First-principles data

| formula | space group | system | functional | remark | result |
|---|---|---|---|---|---|
| ordered Ti0.5Hf0.5S1.5Se0.5 | P3m1 | - | r²SCAN+rVV10 | doubtful: the gap is so narrow that the bands may be inverted | hole mass (harmonic mean over directions) 0.166 m_e |
| K2HfTeO6 | Fm-3m | - | r²SCAN+D3(BJ) | doubtful | hole mass (harmonic mean over directions) 1.437 m_e |
| ordered AgAuBr1.5Cl2.5 | P1 | - | r²SCAN+D3(BJ) | - | hole mass (harmonic mean over directions) 1.337 m_e; highest zone-centre vibration of the computed cell 339.5 cm⁻¹; energy of mixing from AgAuCl4 and AgAuBr4 in the C2/c structure 0.430 meV/atom |
| KCu3SSe | P3m1 | - | MS0 | - | hole mass (harmonic mean over directions) 0.593 m_e |
| LaAgCdSb2 | P3m1 | - | optB88-vdW | doubtful: the gap is so narrow that the bands may be inverted | hole mass (harmonic mean over directions) 0.109 m_e |
| KCaP | P4/nmm | - | r2SCAN | - | hole mass (harmonic mean over directions) 1.417 m_e |
| ordered GaP0.6As0.4 | Imm2 | - | LDA | - | hole mass (harmonic mean over directions) 0.178 m_e |
| Na2YScSe4 | P2/m | - | PBEsol | - | hole mass (harmonic mean over directions) 0.384 m_e; shear modulus (Hill average) 27.87 GPa; Young's modulus (Hill average) 68.96 GPa; Poisson's ratio (Hill average) 0.237; longitudinal speed of sound in a polycrystal 4.317 km/s; transverse speed of sound in a polycrystal 2.534 km/s |
| YNbO4 (yttrium orthoniobate) | P2/c | - | LDA | - | hole mass (harmonic mean over directions) 1.726 m_e |
| Rb2GeF4Br2 | I4/mmm | - | PBEsol+D3(BJ) | - | hole mass (harmonic mean over directions) 3.327 m_e |
| CaHgF4 | P4/nmm | (2+2) SL | r2SCAN | doubtful | hole mass (harmonic mean over directions) 3.875 m_e |
| CuAgHgI4 | I-4 | - | HISS | - | hole mass (harmonic mean over directions) 0.537 m_e; shear modulus (Hill average) 6.97 GPa; Young's modulus (Hill average) 17.72 GPa; highest zone-centre vibration of the computed cell 130.5 cm⁻¹; energy of mixing from Ag2HgI4 and Cu2HgI4 in the I-42m structure 0.143 meV/atom; Poisson's ratio (Hill average) 0.271 |
| ScGaCO | R-3m | - | r2SCAN | - | hole mass (harmonic mean over directions) 0.299 m_e |
| Ga2AlP2As | Cm | - | LDA | - | hole mass (harmonic mean over directions) 0.214 m_e; shear modulus (Hill average) 48.23 GPa; Young's modulus (Hill average) 122.0 GPa; Poisson's ratio (Hill average) 0.264; Vickers hardness (empirical estimate) 7.283 GPa |
| Cd2Si3GeO10 | P-1 | - | PBEsol+D3 | doubtful | hole mass (harmonic mean over directions) 2.808 m_e |
| Zn3Sn2SiP6 | C2 | - | r²SCAN+rVV10 | - | hole mass (harmonic mean over directions) 0.235 m_e |